Simulation summary

Task: estimate the PBEsol (partly with r²SCAN force constants) + T-matrix and Boltzmann transport result for Si_{i} in α-Al2O3 (space group R-3c) (charge state +4, free-carrier scattering neglected, defect concentration 1 × 10²⁰ cm⁻³) (remark: the same calculation in r2SCAN missed its lab check on dopants that give free carriers; the defect's scattering is probably a little low).
Answer: lattice thermal conductivity at 300 K (perpendicular to c) 26.2 W/(m K) and lattice thermal conductivity at 300 K (along c) 26.2 W/(m K)

Q: What does r²SCAN give for an C atom in an interstitial site of the asymmetric 70° (10 -6 -4 1)/(8 -6 -2 -9) GB in hcp Ru (site at rank 59 of 94 in descending stability according to a machine-learned interatomic potential, solute atoms per area 0.99 nm⁻²) (remark: not checked against measurements)?
A: The segregation energy from its most stable site in bulk Ru (negative if bound) is -0.14 eV.

Q: What does PBE0-D3(BJ) give for gaseous GaMe2(NSi2H6) (NSi2H6: disilylamido)?
A: The dipole moment is 1.91 D, the HOMO energy is -7.42 eV, the calculated HOMO-LUMO gap is 6.81 eV, the zero-point energy is 336.6 kJ/mol, the standard entropy at 298 K is 457 J/(mol K) and the harmonic wavenumber of the strongest infrared band is 945 cm-1.

Task: estimate the ωB97X-D3(BJ) result for gaseous NbOF3 (name: trifluorooxoniobium).
Answer: zero-point energy 0.269 eV, lowest harmonic wavenumber 172 cm-1 and highest harmonic wavenumber 1093 cm-1

Task: estimate the r²SCAN result for a substitutional nitrogen impurity (N_O) in an amorphous oxide of In and Zn in the atomic ratio 2:1 (at an O site originally bonded to Zn at 1.87 Å, In at 2.04 Å, Zn at 2.05 Å) (remark: a learned potential made the glass; not checked against measurements, and a related check on crystals missed; one site in one model; in a larger cell the conduction band may take its electrons).
Answer: transition level above valence band (+1/-1) 0.73 eV

Task: estimate the a collision-limit estimate on ωB97M-V//PBE0-D3(BJ) result for the gas-phase reaction AuMe3(NCMe) → AuMe3 + MeCN (NCMe: acetonitrile) (remark: not checked against measurements).
Answer: log10 of an upper bound on the high-pressure rate constant in s⁻¹ (200 °C) 8.0, log10 of an upper bound on the high-pressure rate constant in s⁻¹ (300 °C) 9.6 and log10 of an upper bound on the high-pressure rate constant in s⁻¹ (400 °C) 10.7

Task: estimate the ωB97X-D3(BJ) result for gaseous MoCl2(NMe2)⁻ (quintet, anion of: dichloro(dimethylamido)molybdenum).
Answer: Mo-Cl distance (center to ligand) 2.430 Å, Mo-N distance 2.013 Å, Cl-Mo-Cl angle 151 degrees, smallest Cl-Mo-N angle 104 degrees and largest Cl-Mo-N angle 105 degrees

Task: estimate the r²SCAN on r²SCAN+rVV10 geometries result for one Ne atom in hydrogenated amorphous silicon, with 10% H (modelled as H12Si108) (at one cell's lowest site, centred 2.27 Å from the nearest atom of the undisturbed glass, closest contact Ne to H 2.35 Å) (remark: not checked against measurements; a learned potential made the glass).
Answer: solution energy (from the free gas, negative if bound) 0.03 eV

Task: estimate the LAK + Landauer transport result for Cu at the Σ3 (111)[1-10] STGB in bcc Mo (substitutional solute on the Mo site, 5.82 atoms nm⁻²) (remark: the same calculation in r2SCAN missed its lab check on pure metals' clean boundaries; may not be converged).
Answer: specific resistance added to the clean boundary's -0.159 fΩ m², specific resistance 0.648 fΩ m², mean electron reflection probability 43.0 % and Landauer conductance per area 0.6627 ×10¹⁵ S/m²

Task: estimate the scalar-relativistic r²SCAN result for an isolated C⁰–Zn⁰ atom pair (most stable electronic state found within the spin-unrestricted approach).
Answer: expectation value of S² (1.5 Å apart) 2.15, expectation value of S² (1.6 Å apart) 2.20 and expectation value of S² (1.8 Å apart) 2.24

Task: estimate the PBEsol result for polar o-phase ZrO2 with Ce replacing 12.5% of the cations plane by plane, in adjacent cation planes normal to its b axis (σ = 0, Zr28Ce4O64 supercell) (remark: not checked against measurements).
Answer: mean optical permittivity 5.82

Q: What does r²SCAN+rVV10 give for wurtzite-structure GaN ((0001) film, -3% biaxial strain, single-domain) (remark: not checked against measurements)?
A: The piezoelectric constant e33 is 0.49 C/m², the piezoelectric constant e31 is -0.73 C/m², the piezoelectric constant e15 is -0.48 C/m² and the piezoelectric constant e31,f of a clamped film is -0.85 C/m².

Q: What does r²SCAN+rVV10 give for a surface O atom (bonded to H and Si, and to Al of the adsorbate; donating an H bond to O; level with the adsorbate-free surface's top heavy atom) beside intact adsorbed AlEt3 on Si(100)-(2×1) with every dimer capped by one OH and one H, the OH groups aligned on one side of the row (0.85 nm⁻² coverage)?
A: The bond length O-H is 0.98 Å, the bond length O-Si is 1.72 Å, the bond length O-Al (to the adsorbate) is 1.95 Å and the hydrogen-bond length from H to its acceptor (donated to O) is 2.03 Å.

Q: What does HSE06 on r²SCAN+rVV10 geometries give for a 4-layer stack of WS2 in AbA BcB CaC AcA stacking (sites lettered from the bottom, anions in capitals) (remark: not checked against measurements)?
A: The share of the conduction band minimum on layer 1 from the bottom is 100 %, the share of the conduction band minimum on layer 2 from the bottom is 0.00 %, the share of the conduction band minimum on layer 3 from the bottom is 0.00 % and the share of the conduction band minimum on layer 4 from the bottom is 0.00 %.

Q: What does PBE0-D3(BJ)//ωB97X-D3(BJ) give for the electron-induced ion-pair dissociation of gaseous Nb(SiH3)Cl4 into SiH3⁺ and NbCl4⁻ (remark: not checked against measurements)?
A: The thermochemical threshold energy at 0 K is 7.06 eV.

Task: estimate the RPBE//r²SCAN+rVV10 result for the previously adsorbate-free (110) face of rutile-structure SnO2 loaded with 4.7 HCl per square nanometer (1.29 nm² supercell) (remark: sensitive to the slab's thickness).
Answer: shift of the vacuum level from the unmodified surface (against the potential deep in the slab) 0.12 eV